{"compound": "AgS2", "space_group": "Pa-3", "system": "neutral antisite Ag on the S sublattice, S-rich case, periodic cell with 24 atoms", "method": "r2SCAN+D4", "defect formation energy [eV]": 1.74}
{"compound": "MoTiBa2O6", "space_group": "I4/mmm", "system": "neutral O vacancy, 30 atoms per supercell, pure elements as reference", "method": "r²SCAN", "defect formation energy [eV]": 6.14}
{"compound": "Cu2AgNi", "space_group": "I4/mmm", "system": "neutral antisite Cu on the Ag sublattice, 32 atoms per supercell, pure elements as reference", "method": "r²SCAN", "defect formation energy [eV]": -0.40}
{"compound": "In2Ru2LaB", "space_group": "P4/mmm", "system": "neutral Ru vacancy, 24 atoms per supercell, pure elements as reference", "method": "MACE-MPA-0 (machine-learned potential)", "defect formation energy [eV]": 1.33}
{"compound": "CsB3H3", "space_group": "Fm-3m", "system": "neutral native Cs interstitial, 28 atoms per supercell, pure elements as reference", "method": "WC", "remark": "doubtful: it includes the strain energy of another functional's geometry", "defect formation energy [eV]": 3.40}
{"compound": "Sr2OsH6", "space_group": "Fm-3m", "system": "neutral Os vacancy, 72-atom cell, from the pure elements", "method": "HSE", "remark": "doubtful: it includes the strain energy of another functional's geometry", "defect formation energy [eV]": 7.79}
{"compound": "NbTa11", "space_group": "C2/m", "system": "neutral Ta vacancy (site 3 of 5), Ta-rich case, periodic cell with 36 atoms", "method": "GGA-PBEsol", "defect formation energy [eV]": 3.25}
{"compound": "InYSe2", "space_group": "R-3m", "system": "neutral Y vacancy, 28 atoms per supercell, pure elements as reference", "method": "vdW-DF2", "remark": "doubtful: it includes the strain energy of another functional's geometry", "defect formation energy [eV]": 6.26}